First-principles data

Compound & Space group & Case & Theory & Remark & Net spin moment of the cell [μB] & Largest spin moment on one atom [μB] \\
\hline
Al2O3 & R-3, rhombohedral & Ge_{Al} defect (site 1 of 3), 25% Ge & GGA-PBEsol & doubtful: the moment doesn't fit the electron count, so bands are partly filled on this k-mesh & 0.861 & 0.301 \\